First-principles data

compound; space group; case; theory; remark; result
hexagonal lanthana; P3̄m1; complex of a H interstitial defect and a N substitutional on O, charge -1, spin 1/2, on the O site with 6 La at a mean 2.73 Å, about C3v symmetry, nucleus: N with 1 H at 1.05 Å and 6 La at 2.67 to 2.83 Å, part of the defect, 1.05 Å from the atom with the most spin; HSE; this charge is never the stable one; "a_iso(¹⁴N) 2.67 MHz; nitrogen-14 anisotropic hyperfine parameter (A∥ − a)/2 1.92 MHz; ¹⁴N nuclear quadrupole coupling constant 2.89 MHz; nuclear quadrupole coupling asymmetry η 0.00; Voronoi spin population of the atom 0.050 electrons; s-orbital spin population in the atom's PAW sphere 0.001 electrons"
4H-silicon carbide; -; complex of a Si-on-C antisite defect and an O substitutional on C, 4H polytype, charge +1, spin 1/2, on the hexagonal site of C and the quasi-cubic site of C, about Cs symmetry, nucleus: Si with 4 Si at 2.15 to 2.20 Å, part of the defect, 3.12 Å from the atom with the most spin; HSE; this charge is never the stable one; "Voronoi spin population of the atom 0.011 electrons; N_d↑ − N_d↓ in the atom's PAW sphere 0.002 electrons"